r²SCAN+rVV10 with HSE06 band edges gives V (110)/CaTiO3 (001) (remark: the interface didn't stay intact) an electron barrier of -0.03 eV.

r²SCAN+rVV10 with HSE06 band edges predicts that a film of hexagonal WC (10-10) on tetragonal TeO2 (101) (remark: this method failed a lab check: a barrier's change between two metals on one substrate) has an electron barrier of 1.93 eV and a hole barrier of 2.20 eV.

r²SCAN with HSE06 band edges gives WSi2/3C-SiC (110) (remark: this method failed its lab check) an electron barrier of 0.85 eV and a hole barrier of 1.37 eV.

DFT (r2SCAN) predicts that arsenic replacing silicon at the interface between HfSi2(010) and Si(001) (1.69 x 10^14 cm^-2) (remark: an idealized interface; this method failed its lab check) has an electron barrier of 0.10 eV and a hole barrier of 0.68 eV.